Crystal  Symmetry  Method  Volume [Å³ per atom]
trigonal S₅SeZn₆  P3m1, #156  PBEsol  19.7